Crystal; Case; Theory; Calculated minimum direct band gap [eV]
SnPt2Te6; nanosheet; HSE06; 1.192